| Formula | Symmetry | Theory | Tuned percentage of short-range HF exchange [%] | Spread Ω of the Wannier function used in the optimal tuning [Å²] |
|---|---|---|---|---|
| Ba3SrSc2Ta2O12 | Pn-3m | an optimally tuned hybrid (PBE-based) | 24.5 | 1.42 |
| InGa3N4 | P63mc | an optimally tuned hybrid (PBE-based) | 20.0 | 2.01 |
| Cd2Zn3InGa4As5S5 | Pmm2 | an optimally tuned hybrid (PBE-based) | 28.8 | 3.49 |
| CsAgTe | P63/mmc | an optimally tuned hybrid (PBE-based) | 38.4 | 3.75 |
| CsZnAuTe2 | Cmme | an optimally tuned hybrid (PBE-based) | 33.0 | 3.39 |
| AgAl2SbTe2 | I-4m2 | an optimally tuned hybrid (PBE-based) | 32.6 | 2.98 |
| Bi2MgTiO6 | P21/c | an optimally tuned hybrid (PBE-based) | 18.7 | 1.92 |
| CsGaTe2 | C2/c | an optimally tuned hybrid (PBE-based) | 33.4 | 3.31 |
| Cs4Te3SeS2 | P1 | an optimally tuned hybrid (PBE-based) | 34.1 | 5.12 |
| KBa2V4Si2N11 | P4bm | an optimally tuned hybrid (PBE-based) | 24.8 | 1.76 |
| LaAlO3 | I4/mcm | an optimally tuned hybrid (PBE-based) | 28.2 | 1.33 |
| Ba3TeO6 | Cc | an optimally tuned hybrid (PBE-based) | 24.6 | 1.67 |
| MgMoTeO6 | P21212 | an optimally tuned hybrid (PBE-based) | 27.6 | 1.00 |
| Ga3W2Mo2Se11 | C2 | an optimally tuned hybrid (PBE-based) | 4.8 | 4.33 |
| InGaP2 | Pna21 | an optimally tuned hybrid (PBE-based) | 21.1 | 3.89 |
| BaPbSn2O6 | R3 | an optimally tuned hybrid (PBE-based) | 22.5 | 1.17 |
| In3AlF6 | R-3 | an optimally tuned hybrid (PBE-based) | 52.7 | 2.45 |
| BeGeP2 | I-42d | an optimally tuned hybrid (PBE-based) | 21.5 | 1.77 |
| HgCdZn2S4 | I-42m | an optimally tuned hybrid (PBE-based) | 28.5 | 3.40 |
| K2Mg3Te4 | Pm | an optimally tuned hybrid (PBE-based) | 42.4 | 2.98 |
| Ag2ZnSnS4 | I-4 | an optimally tuned hybrid (PBE-based) | 27.1 | 2.19 |
| Cu2Au2TiS4 | P42/mcm | an optimally tuned hybrid (PBE-based) | 24.3 | 2.12 |
| Hg3V2O6 | C2/m | an optimally tuned hybrid (PBE-based) | 37.2 | 3.57 |
| YInO3 | P63cm | an optimally tuned hybrid (PBE-based) | 26.0 | 1.20 |